Simulation summary

Compound & Symmetry & Case & lab value & Theory & Calculated bandgap energy [eV] \\
\hline
triclinic C$_{6}$H$_{8}$I$_{4}$Hg$_{2}$N$_{2}$ & #2 & at 8 gigapascals & - & DFT (LDA) & 1.12 \\
SrCaHf2O6 & P4/mmm & - & - & TPSS & 3.85 \\
monoclinic TlZn$_{2}$I$_{5}$ & #5 & - & - & DFT-HSE06 & 4.06 \\
cubic Zn$_{3}$PbTe$_{4}$ & #221 & - & - & DFT-r2SCAN & 0.00 \\
monoclinic Mo$_{2}$SSe$_{3}$ & #8 & at 1.5 gigapascals & - & vdW-DF-C09 & 0.00 \\
tetragonal Ni$_{7}$Ga & #139 & in the Fe$_{7}$Ga lattice & - & rMS-RPBEl & 0.00 \\
CeNi & Cmcm & - & band gap = 0 eV (a metal, no gap) & HISS & 0.00 \\
monoclinic Ca$_{2}$MnS$_{3}$ & #12 & - & - & DFT-r2SCAN & 1.77 \\
Fe5Ge & P-3m1 & spins ferromagnetic & - & LDA+SOC & 0.00 \\
trigonal HfTi$_{4}$Se$_{5}$Te$_{5}$ & #156 & - & - & r2SCAN+rVV10 & 0.00 \\
cubic ThRhAs & #216 & - & - & AM05 & 0.53 \\
YScO3 & Pnma & -1% uniaxial strain along [001] & YScO3 (amorphous): band gap = 6.0 eV (film) & GW (G0W0@r2SCAN) & 6.84 \\